| Crystal | Symmetry | Functional | ΔE_f [eV/atom] |
|---|---|---|---|
| BaRh2Ge2As4 | P-1 | r2SCAN meta-GGA | -0.4 |
| BaIn2O4 | P63/mmc | r2SCANh | -2.0 |
| Fe9(OH)27·5H2O | P1 | r2SCAN+U+rVV10 | -1.2 |
| BaAuInO4 | C2/m, monoclinic | r2SCAN meta-GGA | -1.6 |